DFT results

Q: What does r2SCAN give for sulfur solute at the Σ3[1-10](111) symmetrical tilt grain boundary in body-centered cubic tungsten (one solute atom per 0.70 nm²) (remark: not checked against measurements)?
A: The energy change on moving the solute from a substitutional site in bulk W to its most stable site on either fracture surface is -5.34 eV.